Computed values

When randomly placed Sb atoms on Al sites in RuAl in Pm-3m (6.1 per 100 lattice sites, or 12% of the Al sites) is calculated with PBEsol, the shortest distance from Sb to the nearest Sb is 3.08 Å, the shortest distance from Sb to the nearest Al is 2.98 Å, the shortest distance from Sb to the nearest Ru is 2.57 Å, the shortest distance from Al to the nearest Al is 2.86 Å, the shortest distance from Al to the nearest Ru is 2.52 Å and the shortest distance from Ru to the nearest Ru is 2.95 Å.
We ran PBEsol on random substitution of tungsten by antimony in W in Im-3m (3.0 for every 100 atomic sites of the perfect crystal) and found that its shortest distance from Sb to the nearest Sb is 2.96 Å, its shortest distance from Sb to the nearest W is 2.71 Å and its shortest distance from W to the nearest W is 2.62 Å.